Simulation summary

According to MN15-L, a neutral Rh vacancy (next to 12 Rh) in YRh7 [Fm-3m] (32-atom cell) has a mean density of states in a window of roughly ±0.4 eV centred on EF of 0.998 states/eV per atom.
According to r²SCAN, a substitutional Mg impurity at the Zn site in ZnTiF6 (zinc hexafluorotitanate) [R-3, no. 148] (site fraction 1/4) has a calculated largest gap near EF of 4.633 eV and a calculated E_LUMO − E_HOMO of 4.633 eV.
At the HSE level, LaScTiRuO6 [R3, no. 146] (remark: doubtful: it includes the strain energy of another functional's geometry) shows a ΔHf of -2.91 eV per atom.
According to HSE, the (110) surface of WRu3CoSi5 [P4mm] (6.2 Å film) has a calculated band gap of 0.00 eV.